DFT results

rev-vdW-DF2 gives an ordered monolayer of the alcohol C12H26O (R-OH → RO* + ½ H2, R = dodecyl) on unmodified NiAl (110) surface (molecules packed at 4.33 per nm², 1 to a cell) (remark: this kind of calculation missed its lab check; such changes were mostly too negative) a work-function modification Δϕ due to the coating of -1.90 eV.
optB88-vdW on rev-vdW-DF2 geometries predicts that an ordered monolayer of the thiol C8H18S (R-SH → RS* + ½ H2, R = octyl) on bare RuAl(110) (3.19 molecules per nm², 2 per cell) (remark: this kind of calculation missed its lab check; r2SCAN+rVV10's magnetism here may be an artefact; such changes were mostly too negative; noisy by about 0.05 eV) has a work-function modification Δϕ due to the coating of -1.00 eV.
BEEF-vdW on rev-vdW-DF2 geometries gives an ordered monolayer of the sulfonic acid C4H10O3S (R-SO3H → RSO3* + H*, R = butyl, H* on a surface anion) on bare rutile TiO2(110) (molecules packed at 2.61 per nm², 1 to a cell) (remark: this kind of calculation missed its lab check; sensitive to the slab's thickness; such changes were mostly too negative) a work function change upon coating (vacuum level shift, no band bending) of -1.30 eV.
rev-vdW-DF2 predicts that an ordered monolayer of the carboxylic acid C12H25NO2 (R-COOH → RCOO* + H*, R = 11-aminoundecyl, H* on a surface anion) on bare monoclinic ZrO2(-111) (2.25 molecules per nm², 1 per cell) (remark: this kind of calculation missed its lab check; such changes were mostly too negative) has a work function change upon coating (vacuum level shift, no band bending) of -0.69 eV.
rev-vdW-DF2 gives an ordered monolayer of the sulfonic acid C6H6O3S (R-SO3H → RSO3* + H*, R = phenyl, H* on a surface anion) on clean wurtzite ZnO(10-10) slab (molecules packed at 2.98 per nm², 1 to a cell) (remark: this kind of calculation missed its lab check; such changes were mostly too negative) a work function change upon coating (vacuum level shift, no band bending) of -0.74 eV.
rev-vdW-DF2 predicts that an ordered monolayer of the amine C4H11N (R-NH2 → RNH2*, R = butyl) on adsorbate-free Ru(10-10) surface (molecules packed at 3.49 per nm², 2 to a cell) (remark: this kind of calculation missed its lab check; such changes were mostly too negative) has a work-function modification Δϕ due to the coating of -2.62 eV.
rev-vdW-DF2 predicts that an ordered monolayer of the thiol C2H6S (R-SH → RS* + ½ H2, R = ethyl) on adsorbate-free Ir(111) surface (molecules packed at 3.93 per nm², 1 to a cell) (remark: this kind of calculation missed its lab check; such changes were mostly too negative) has a work-function modification Δϕ due to the coating of -1.99 eV.
rev-vdW-DF2 gives an ordered monolayer of the sulfonic acid C18H38O3S (R-SO3H → RSO3* + ½ H2, R = octadecyl) on adsorbate-free Ag(111) surface (molecules packed at 3.47 per nm², 1 to a cell) (remark: this kind of calculation missed its lab check; such changes were mostly too negative) a work-function modification Δϕ due to the coating of 0.71 eV.
rev-vdW-DF2 gives an ordered monolayer of the thiol C11H24S (R-SH → RS* + ½ H2, R = undecyl) on adsorbate-free Al(111) surface (molecules packed at 3.63 per nm², 1 to a cell) (remark: this kind of calculation missed its lab check; such changes were mostly too negative; a thicker slab binds a little more weakly) a work-function modification Δϕ due to the coating of -0.82 eV.
optB88-vdW on rev-vdW-DF2 geometries predicts that an ordered monolayer of the carboxylic acid C13H23F3O2 (R-COOH → RCOO* + ½ H2, R = 12,12,12-trifluorododecyl) on adsorbate-free Rh(111) surface (molecules packed at 4.02 per nm², 1 to a cell) (remark: this kind of calculation missed its lab check; such changes were mostly too negative; noisy by about 0.05 eV) has a work-function modification Δϕ due to the coating of -0.17 eV.
rev-vdW-DF2 gives an ordered monolayer of the sulfonic acid C18H38O3S (R-SO3H → RSO3* + H*, R = octadecyl, H* on a surface anion) on bare tetragonal SrTiO3(001), SrO-ended (3.3 molecules per nm², 1 per cell) (remark: this kind of calculation missed its lab check; such changes were mostly too negative) a work function change upon coating (vacuum level shift, no band bending) of 1.18 eV.
r²SCAN+rVV10 on rev-vdW-DF2 geometries gives an ordered monolayer of the amine C6H7N (R-NH2 → RNH2*, R = phenyl) on unmodified AlN (10-10) surface (molecules packed at 4.32 per nm², 2 to a cell) (remark: this kind of calculation missed its lab check; such changes were mostly too negative; protons moved, so the layer isn't quite the equation's product) a work function change upon coating (vacuum level shift, no band bending) of -0.42 eV.
optB88-vdW on rev-vdW-DF2 geometries gives an ordered monolayer of the carboxylic acid C13H26O2 (R-COOH → RCOO* + ½ H2, R = dodecyl) on bare Ni(111) (5.5 molecules per nm², 2 per cell) (remark: this kind of calculation missed its lab check; such changes were mostly too negative; noisy by about 0.05 eV) a work-function modification Δϕ due to the coating of -1.48 eV.
optB88-vdW on rev-vdW-DF2 geometries predicts that an ordered monolayer of the phosphonic acid C6H6F9O3P (R-PO(OH)2 → RPO3H* + ½ H2, R = 1H,1H,2H,2H-perfluorohexyl) on bare Cu(100) (3.16 molecules per nm², 1 per cell) (remark: this kind of calculation missed its lab check; such changes were mostly too negative; noisy by about 0.05 eV) has a work-function modification Δϕ due to the coating of -0.38 eV.